## cesium vanadium selenide CsVSe2 (space group C2/c), spin polarisation off
AM05 results
remark: doubtful: it includes the strain energy of another functional's geometry
ΔE with respect to the FM-initialized state: 12.23 meV per V atom

## hafnium vanadium platinum selenide HfVPt2Se8 (space group P2/m), spin polarisation off
rev-vdW-DF2 results
remark: doubtful: it includes the strain energy of another functional's geometry
ΔE with respect to the FM-initialized state: 142.7 meV per V atom

## Cs2KVBr6 (space group Fm-3m), no spin
PBEsol results
ΔE with respect to the FM-initialized state: 802.5 meV per V atom

## VHfS4 (space group I-4), spins alternating (110) planes
r2SCAN results
remark: doubtful: it includes the strain energy of another functional's geometry
ΔE with respect to the FM-initialized state: 11.07 meV per V atom

## magnesium vanadium nitride MgVN2 (space group R-3m), spin polarisation off
LDA results
remark: doubtful: it includes the strain energy of another functional's geometry
ΔE with respect to the FM-initialized state: -0.87 meV per V atom

## vanadium platinum sulfide VPt2S6 (space group R-3), magnetic moments reversed on every other (10-10) plane
r2SCAN+rVV10 results
remark: doubtful: the cells may differ in a second way, such as a distortion that only some of them made, so their differences needn't come from the stated change
ΔE with respect to the FM-initialized state: -46.39 meV per V atom

## V2Pt2S6TeSe (space group P1), spin polarisation off
rMS-RPBEl results
remark: doubtful: it includes the strain energy of another functional's geometry
ΔE with respect to the FM-initialized state: 262.8 meV per V atom

## V3GaO8 (space group Cm), spins alternating (010) planes
GAM results
remark: doubtful: it includes the strain energy of another functional's geometry
ΔE with respect to the FM-initialized state: 10.52 meV per V atom

## vanadium tin oxide V2SnO6 (space group P-31m), magnetic moments reversed on every other (11-20) plane
LAK results
remark: doubtful: it includes the strain energy of another functional's geometry
ΔE with respect to the FM-initialized state: 188.6 meV per V atom

## magnesium vanadium oxide MgVO3 (space group R-3), magnetic moments reversed on every other (10-10) plane
LDA results
remark: doubtful: it includes the strain energy of another functional's geometry
ΔE with respect to the FM-initialized state: 73.23 meV per V atom

## vanadium niobium tantalum oxide VNbTaO6 (space group P4_2nm), magnetic moments reversed on every other (001) plane
rSCAN results
remark: doubtful: it includes the strain energy of another functional's geometry
ΔE with respect to the FM-initialized state: 5.98 meV per V atom

## V2Bi5O12 (space group C2/m), no spin
WC results
remark: doubtful: it includes the strain energy of another functional's geometry
ΔE with respect to the FM-initialized state: 66.10 meV per V atom